DFT results

rhombohedral ordered CdS0.4Se0.6 in R3m, (11-20) facet, 8.5 Å thin film by PBEsol → electron affinity (EA) 4.34 eV